Compound	System	Functional	Result
aqueous [TiF(OH)4]²⁻	trigonal bipyramidal, doublet	ωB97M-V/SMD//B3LYP-D4 with no outer waters	intrinsic atomic orbital charge on Ti 1.33 e; intrinsic atomic orbital charge on the F ligand -0.75 e; mean intrinsic atomic orbital charge per hydroxide ligand -0.65 e; intrinsic atomic orbital charge on the most positive H 0.373 e; spin population on Ti 0.96
aqueous [Ti(C6H6O7)(OH)(H2O)2]⁺ ion	distorted octahedral, singlet, ligand bound by 1 alcohol O and 2 carboxyl O, protonated at carboxyl O ×2; ligand, in any protonation state: citrate	ωB97M-V/SMD//B3LYP-D4 with no outer waters	intrinsic atomic orbital charge on Ti 1.52 e; intrinsic atomic orbital charge on the citrate ligand -0.71 e; intrinsic atomic orbital charge on the hydroxide ligand -0.26 e; mean intrinsic atomic orbital charge per water ligand 0.22 e; intrinsic atomic orbital charge on the most positive H 0.456 e